{"formula": "TiFeCo2", "sg": "Fm-3m", "xc": "r2SCAN meta-GGA", "theoretical band gap [eV]": 0.00}
{"formula": "Bi2AsS2", "sg": "C2/m", "xc": "HSE06 hybrid DFT", "theoretical least direct gap [eV]": 0.63}
{"formula": "LiBaAl3", "sg": "I4mm", "xc": "DFT (PBEsol)", "volume [Å³/atom]": 23.2}
{"formula": "SmVO4", "sg": "Ia-3d", "xc": "r2SCAN meta-GGA", "electronic permittivity": 3.94, "lowest optical vibration [cm⁻¹]": 61, "highest vibration at Γ, with the longitudinal shift [cm⁻¹]": 951, "width of negative permittivity between 770 and 1250 cm⁻¹ [cm⁻¹]": 109}
{"formula": "TaNbTe2I2", "sg": "Cm", "xc": "r²SCAN+rVV10", "formation energy [eV/atom]": -0.54}
{"formula": "Li3(N3)Br2", "sg": "C2/m", "xc": "r2SCAN meta-GGA", "volume [Å³/atom]": 16.0}
{"formula": "LiMg3SiAs", "sg": "Pmm2", "xc": "HSE06 hybrid DFT", "formation energy [eV/atom]": -0.48}
{"formula": "Y2RhAg", "sg": "P4/mmm", "xc": "linear response in PBEsol", "electron-phonon coupling λ": 0.35}
{"formula": "CsPbF3", "sg": "R3m", "measured": "CsPbF3 (Pm-3m): density = 6 g/cm³", "xc": "r²SCAN+rVV10", "density [g/cm³]": 6.04, "energy above competing phases [meV/atom]": 17, "cohesive energy [eV/atom]": 4.04}
{"formula": "KSr3BiO6", "sg": "R-3c", "xc": "r2SCAN meta-GGA", "volume [Å³/atom]": 16.0}
{"formula": "BaNb6O16", "sg": "Amm2", "xc": "r2SCAN meta-GGA", "net magnetic moment [μB/atom]": 0.00}
{"formula": "Tl2SnS3", "sg": "C2/m", "measured": "band gap = 1.44 eV (indirect)", "xc": "HSE06 with spin-orbit coupling", "theoretical band gap [eV]": 1.17}